Calculated properties

* tantalum heminitride (Ta<sub>2</sub>N) [P-31m, #162], +1.5% isotropic strain within the (0001) plane: hybrid DFT (HSE06) calculated E<sub>g</sub> 0.00 eV; vs expt.: unstrained Ta2N (hexagonal, P63/mmc): band gap 0 eV (metallic, no gap)
* AgAlPbTe<sub>4</sub> [I-4, #82]: BEEF-vdW calculated E<sub>g</sub> 0.00 eV